Computed values

Crystal  Symmetry  Case  Theory  Result
Zr3TaC2N2  R-3m  +3% biaxial strain in the (0001) plane  PET-OMat-S (machine-learned potential)  lowest optical-branch frequency at the BZ center (negative for an imaginary mode) 100.0 cm-1
rhombohedral CsClF6  R-3  (0001) biaxial strain, ε = +0.8%  r²SCAN+D3(BJ)-ATM  lowest optical-branch frequency at the BZ center (negative for an imaginary mode) 65.53 cm-1; ⟨ε_∞⟩ 2.428; orientationally averaged refractive index in the long-wavelength limit 1.558; signed birefringence (n_ε − n_ω) 0.018
RhIn2  Fm-3m  -  LDA  lowest optical-branch frequency at the BZ center (negative for an imaginary mode) 147.4 cm-1
tetragonal Rb2AuH5  I4mm  (001) biaxial strain, ε = +1.2%  HSE06  lowest optical-branch frequency at the BZ center (negative for an imaginary mode) 59.16 cm-1